DFT results

| compound | symmetry | system | theory | remark | isotropic ¹³C hyperfine coupling constant [MHz] | ¹³C anisotropic hyperfine parameter b (A∥ = a + 2b) [MHz] | integrated spin magnetization in the atom's Voronoi volume [electrons] |
|---|---|---|---|---|---|---|---|
| C | Fd-3m | B on C's site next to O on C's site, charge -2, spin 1/2, about C1 symmetry, nucleus: C with 3 C at 1.45 to 1.47 Å, 2.95 Å from the atom with the most spin | DD-PBE0 on HSE06 geometries | - | 53.6 | 16.7 | 0.137 |
| hexagonal boron nitride | - | defect pair of Mg at the B position and C at the B position, at the measured lattice, charge -1, spin 1/2, about C1 symmetry, nucleus: C with 3 N at 1.33 to 1.43 Å, part of the defect and with the most spin | DD-PBE0 on HSE06 geometries | this charge is never the stable one | 87.7 | 56.7 | 0.462 |